Compound  Space group  Functional  Result
CuCaCsBr4  P2_1/m  HSE06  calculated band gap 4.12 eV
NpCe2Tl2S6  C2/m  r2SCAN+rVV10  calculated minimum direct energy gap 0.19 eV; calculated SOC-corrected band gap 0.10 eV
GaAu4La2Si3  P-4m2  r2SCAN  mean Bader atomic volume of lanthanum 21.5 Å3; mean Bader atomic volume of gold 23.6 Å3; mean Bader atomic volume of gallium 14.9 Å3; mean Bader atomic volume of silicon 15.6 Å3
CaPtCd2  Pnma  r2SCAN  N(EF) 0.46 per eV per atom